Calculations on O on C's site with added H near the interface of nitrided SiO2 on the polar faces of 4H-SiC (0.9 Å into the 4H-SiC from interface 1, the Si face, (0001), of 4H-SiC against nitrided SiO2) with r2SCAN (remark: one site in one model; not checked against measurements) yield a passivation reaction energy E_r w.r.t. H₂ molecules, with the Fermi energy at the centre of the 4H-SiC band gap (negative values exothermic) of -0.29 eV.